Ti4WCo3 (space group P4/mmm), substitutional Zr on the Ti site (next to 4 Co, 6 Ti and 4 W), 1 in 16
functional: HISS
density of electronic states g(E) within roughly 0.4 eV on either side of the Fermi level: 0.567 states/eV per atom

Mg3Si2 (space group P43212)
functional: DFT-PBEsol
density of electronic states g(E) within roughly 0.4 eV on either side of the Fermi level: 0.323 states/eV per atom

CuAuO2 (space group I4_122), substitutional Ge on the Au site, 1 in 8
functional: r²SCAN+SOC
density of electronic states g(E) within roughly 0.4 eV on either side of the Fermi level: 0.451 states/eV per atom

Y2Rh2In (space group C2/m)
functional: AM05
density of electronic states g(E) within roughly 0.4 eV on either side of the Fermi level: 0.649 states/eV per atom

HfGaAl (space group P4/nmm), substitutional Sn on the Ga site, 1 in 8
functional: DFT-r2SCAN
density of electronic states g(E) within roughly 0.4 eV on either side of the Fermi level: 0.395 states/eV per atom

Zr2NbCN2 (space group I4/mmm), neutral Nb vacancy, 30-atom cell
functional: DFT-HSE06
density of electronic states g(E) within roughly 0.4 eV on either side of the Fermi level: 0.168 states/eV per atom

Zr6MnSnPb (space group P-6)
functional: HISS
density of electronic states g(E) within roughly 0.4 eV on either side of the Fermi level: 0.710 states/eV per atom
formation energy referenced to the P-62m phases of Zr6MnSn2 and Zr6MnPb2: -0.418 meV per atom

Hf2IrAl8 (space group P4/mmm)
functional: r²SCAN+D3(BJ)-ATM
density of electronic states g(E) within roughly 0.4 eV on either side of the Fermi level: 0.338 states/eV per atom

Ca2LaSe3 (space group P-3m1), substitutional Br on the Se site (next to 3 Ca and 3 La), 1 in 12
functional: DFT-PBEsol
density of electronic states g(E) within roughly 0.4 eV on either side of the Fermi level: 0.314 states/eV per atom

ZrTi2Ni9 (space group C2/m), Mg substituting for Ti, 1 in 6
functional: DFT-PBEsol
density of electronic states g(E) within roughly 0.4 eV on either side of the Fermi level: 0.747 states/eV per atom

dicobalt nitride (Co2N) (space group Pnnm)
functional: DFT-PBEsol
density of electronic states g(E) within roughly 0.4 eV on either side of the Fermi level: 0.879 states/eV per atom

Nb2F5 (space group Im-3m), neutral Nb self-interstitial, 42-atom cell
functional: DFT-PBEsol
remark: doubtful: the average over energy may be far from the value at the Fermi level itself, and can even change the other way
density of electronic states g(E) within roughly 0.4 eV on either side of the Fermi level: 0.134 states/eV per atom

Zr3Ta2Ti3Si8 (space group Pm)
functional: GAM
density of electronic states g(E) within roughly 0.4 eV on either side of the Fermi level: 0.466 states/eV per atom

hexagonal cuprous phosphide
functional: WC
density of electronic states g(E) within roughly 0.4 eV on either side of the Fermi level: 0.158 states/eV per atom

CuAuSn (space group I4/mmm), substitutional Ga on the Au site, 1 in 10
functional: AM05
density of electronic states g(E) within roughly 0.4 eV on either side of the Fermi level: 0.315 states/eV per atom

Pd2Au (space group I4/mmm), neutral B interstitial, 27-atom cell
functional: MS-PBEl
density of electronic states g(E) within roughly 0.4 eV on either side of the Fermi level: 1.000 states/eV per atom

AgSnF6 (space group P-1), neutral F interstitial, 32-atom cell
functional: DFT-r2SCAN
density of electronic states g(E) within roughly 0.4 eV on either side of the Fermi level: 0.354 states/eV per atom

Fe10GaSn5 (space group Immm)
functional: DFT-r2SCAN
density of electronic states g(E) within roughly 0.4 eV on either side of the Fermi level: 0.666 states/eV per atom
DOS spin polarization near EF: -62.80 %
largest single-site spin moment (m_max): 2.845 Bohr magnetons

ZrNbNiP (space group P21/m), neutral Ni-on-Zr antisite, 32-atom cell
functional: BEEF-vdW
density of electronic states g(E) within roughly 0.4 eV on either side of the Fermi level: 0.746 states/eV per atom

Nb3W (space group R-3m)
functional: DFT (LDA)
density of electronic states g(E) within roughly 0.4 eV on either side of the Fermi level: 1.144 states/eV per atom

alpha-tantalum hemicarbide
functional: WC
density of electronic states g(E) within roughly 0.4 eV on either side of the Fermi level: 0.291 states/eV per atom

MgY4AuZn2 (space group R-3m), substitutional Ag on the Mg site, 1 in 4
functional: HSEsol
density of electronic states g(E) within roughly 0.4 eV on either side of the Fermi level: 0.568 states/eV per atom

Sr2TiRuO6 (space group Fm-3m), substitutional Ba on the Sr site, 1 in 8
functional: DFT-PBEsol
remark: doubtful
density of electronic states g(E) within roughly 0.4 eV on either side of the Fermi level: 0.302 states/eV per atom

Ir4Ni (space group R-3m), substitutional Cu on the Ni site, 1 in 7
functional: r²SCAN+rVV10
density of electronic states g(E) within roughly 0.4 eV on either side of the Fermi level: 1.019 states/eV per atom